First-principles data

Ge₂N₂O (110) surface (Cmc2₁), 4.9 Å thick / HSE06@PBE / electron affinity (EA): 4.28 eV
SnO (Pmn2₁), atomically thin sheet, thickness of 2 layers / rev-vdW-DF2 / electron affinity (EA): 3.25 eV [expt.: SnO (P4/nmm): electron affinity 3.8 eV (printed film about 4 nm thick, UPS)]
PbFCl-type PbFI, atomically thin sheet, thickness of 2 layers / HSE06@PBE / electron affinity (EA): 4.11 eV
ordered MoSe₀.₅S₁.₅, atomically thin sheet / PBE+rVV10L / electron affinity (EA): 4.00 eV
α-Hg₂MoO₄, atomically thin sheet, thickness 1 layer / rev-vdW-DF2 / electron affinity (EA): 4.97 eV
ordered Hf₀.₅Zr₀.₅O₂ (010) surface (P2₁/m), 3.6 Å thick / PBEsol / electron affinity (EA): 2.69 eV
ZrAsBr (P3m1), sheet, 3 layers / PBE+D3(BJ) (remark: doubtful) / electron affinity (EA): 5.64 eV
β-Si₃N₄ (0001) surface (P6₃/m), 4.4 Å thick / PBEsol / electron affinity (EA): 4.68 eV [expt.: Si3N4 (amorphous): electron affinity 2.1 eV]
orthorhombic tridymite (SiO2) (C2221), (110) surface, 4.4 Å film / PBE+D3 / electron affinity (EA): 2.84 eV [expt.: SiO2 (amorphous): electron affinity 0.9 eV (298 K)]
BiSb₃Se₂Te₄ (Pm), atomically thin sheet, thickness 1 layer / HSE06@PBE (remark: doubtful) / electron affinity (EA): 3.89 eV
wurtzite InP (101̄0) surface, 14.6 Å thick / SCAN / electron affinity (EA): 4.25 eV [expt.: InP (cubic, F-43m): electron affinity 4.38 eV]
MoSeTe (P3m1), atomically thin sheet, thickness of 2 layers / HSE06@PBE / electron affinity (EA): 3.21 eV
ordered Sc₀.₅Al₀.₅N (110) surface (P4/mmm), 4.3 Å thick / PBEsol / electron affinity (EA): 2.47 eV
Bi₂Se₃ (100) surface (Pnma), 17.5 Å thick / PBE / electron affinity (EA): 4.37 eV
WSSe (P3̄m1), atomically thin sheet, thickness of 2 layers / r2SCAN+D3(BJ) / electron affinity (EA): 3.43 eV
ordered Bi₂S₁.₅Te₁.₅ (C2/m), atomically thin sheet, thickness 1 layer / HSE06 / electron affinity (EA): 4.86 eV